First-principles data

Pt2Ge (P4/nmm) by r2SCAN meta-GGA => computed band-gap energy (incl. SOC) 0.00 eV
Pd3Au (I4/mmm, No. 139) by r2SCAN meta-GGA => computed band-gap energy (incl. SOC) 0.00 eV
NaAg2BiO4 (P4/nmm, No. 129) by HSE06 hybrid DFT => computed band-gap energy (incl. SOC) 0.00 eV
Sc4Sb3 (C2/m, No. 12) by r2SCAN meta-GGA => computed band-gap energy (incl. SOC) 0.00 eV
KCaPu2Br8 (P2/m, No. 10) by r²SCAN+U => computed band-gap energy (incl. SOC) 0.00 eV
WRu3Si2 (P4/mmm) by r2SCAN meta-GGA => computed band-gap energy (incl. SOC) 0.00 eV
FeCo2SnN (P4/mmm, No. 123) by r2SCAN meta-GGA => computed band-gap energy (incl. SOC) 0.00 eV
PdPt5Ag2 (I4/mmm) by r2SCAN meta-GGA => computed band-gap energy (incl. SOC) 0.00 eV
Bi3Te (Pmmn, No. 59) by r²SCAN+rVV10 => computed band-gap energy (incl. SOC) 0.00 eV [experimental value: Bi3Te (phase not stated): band gap 0 eV (a metal, no gap)]
La2Pt3Al4Ge (P-4m2, No. 115) by r2SCAN meta-GGA => computed band-gap energy (incl. SOC) 0.00 eV
PuTcB4 (Pbam, No. 55) by r2SCAN meta-GGA => computed band-gap energy (incl. SOC) 0.00 eV
MnNi2Au (I4/mmm, No. 139) by r2SCAN meta-GGA => computed band-gap energy (incl. SOC) 0.00 eV
La8Te4SeS3 (R-3m, No. 166) by HSE06 hybrid DFT => computed band-gap energy (incl. SOC) 0.00 eV
ScRh4Sn2 (R-3m, No. 166) by r2SCAN meta-GGA => computed band-gap energy (incl. SOC) 0.00 eV
Ba6Sr2Pt (Fm-3m, No. 225) by r2SCAN meta-GGA => computed band-gap energy (incl. SOC) 0.00 eV
Cs2NiICl6 (I4/mmm) by r²SCAN+U+rVV10 => computed band-gap energy (incl. SOC) 0.09 eV